{"formula": "ordered Hf0.5Zr0.5O2", "sg": "Pc, #7", "case": "nearest-neighbor H_{i}–Ga_{Hf} pair, polar orthorhombic phase, Hf and Zr in alternate (001) planes, charge +1, spin 1/2, about C1 symmetry, nucleus: O with 1 Hf at 2.02 Å, 1 Zr at 2.14 Å and 1 O at 2.27 Å, with the most spin", "xc": "HSE06", "remark": "a lower, rearranged state exists", "isotropic ¹⁷O hyperfine coupling a [MHz]": -44.9, "axial ¹⁷O hyperfine coupling b (A∥ = a + 2b) [MHz]": -92.2, "quadrupole coupling eQVzz/h of ¹⁷O [MHz]": -9.92, "field-gradient asymmetry η": 0.28, "net spin on the atom (in its Voronoi cell) [electrons]": 0.582, "net s spin on the atom (in its PAW sphere) [electrons]": 0.010}